How well do first-principles methods describe Pr4As3 (I-43d)?

Density. Calculations give 6.95 g/cm³ with DFT (r2SCAN) and 7.03 g/cm³ with r²SCAN+rVV10. Experiment gives 7.196 g/cm³ (anti-Th3P4 type, X-ray diffraction).